Simulation summary

DFT (r2SCAN) run on tetragonal MnFe₈Pt₃Pd₄ (P4mm) finished: B_0 = 182 GPa
PET-OMat-S (machine-learned potential) run on triclinic Pt₄PdFe₇ (P-1) finished: B_0 = 157 GPa
DFT-PBEsol run on monoclinic La₃AsS₃ (P2₁/m) finished: B_0 = 64 GPa
r²SCAN+rVV10 run on Bi2Se2S (R3m) finished: B_0 = 35 GPa